{"formula": "Fe3Pt2Co3", "sg": "P-4m2", "xc": "WC", "magnetic moment [Bohr magnetons per atom]": 1.8}
{"formula": "orthorhombic MnB4", "sg": "Immm, no. 71", "case": "up-up-down magnetic order", "xc": "GGA-PBEsol", "unit-cell parameter a [Å]": 2.931, "b [Å]": 4.586, "c lattice constant [Å]": 5.347, "crystal density [g/cm3]": 4.536, "mean nearest-neighbor separation [Å]": 1.772, "experimental value": "MnB4 (monoclinic): density = 4.45 g/cm³ (theoretical density)"}